Computed values

Q: What does RPBE//r2SCAN+rVV10 give for initially bare ZrN(100) with 9.5 N per nm² removed and 2 O put in place of each (0.84 nm² surface cell) (remark: a rebuilt layer, which a real surface needn't reach; the slab may be too thin)?
A: The Φ is 2.88 eV and the work function shift with respect to the unmodified surface is 0.76 eV.

Task: estimate the RPBE//r2SCAN+rVV10 result for initially unpassivated molybdenum (211) surface with nitrogen adsorbed to an areal density of 4.1 atoms/nm² (0.97 nm² surface cell) (remark: a rebuilt layer, which a real surface needn't reach; r2SCAN+rVV10 missed its lab check on level shifts; r2SCAN+rVV10's magnetism here may be an artefact).
Answer: Φ 4.15 eV and work function shift with respect to the unmodified surface 0.22 eV